DFT results

According to r2SCAN meta-GGA, orthorhombic ZrV4N5 (Immm, no. 71) (under uniaxial strain of +2.4% in the [100] direction) has a V/N of 10 Å^3/atom.
According to r2SCAN+SOC, MgSn (R-3m) has a V/N of 24 Å^3/atom.
According to PET-OMAD-S (machine-learned potential), rhombohedral MgCdSn2O6 (R3, no. 146) has a V/N of 12 Å^3/atom.
At the PBE+U level, tetragonal KTbCo2F8 (I422, no. 97) shows a V/N of 15 Å^3/atom.
At the DFT (PBEsol) level, cubic Cs2SeBr6 (cesium hexabromoselenate) (Fm-3m, no. 225) shows a V/N of 34 Å^3/atom.
According to PBE+D3(BJ), monoclinic Zn4S3O (Cm, no. 8) (-1.2% isotropic strain within the (010) plane) has a V/N of 17 Å^3/atom.
At the EAM (force field) level, monoclinic ordered W0.25Mo0.75 (C2/m, no. 12) shows a V/N of 16 Å^3/atom.
According to PET-MAD-S 1.6 (machine-learned potential), orthorhombic Ge2SiC (Pmm2, no. 25) (under uniaxial strain of +1% in the [010] direction) (remark: doubtful: it relaxed to a cell whose proportions differ from the given one's by over 8%) has a V/N of 16 Å^3/atom.